Computed values

gaseous PtO⁻, doublet, anion of: platinum monoxide
functional: ωB97X-D3(BJ)
interatomic distance d(Pt-O): 1.768 Å

gaseous Pt(dmap)2, dmap: 1-dimethylamino-2-propoxo
functional: PBE0-D3(BJ)
Pt-O bond length (central atom to ligand): 2.001 Å
Pt-N bond length (central atom to ligand): 2.047 Å
IAO net atomic charge on the central platinum atom: 0.67 e
QTAIM charge on the central Pt: 0.77 e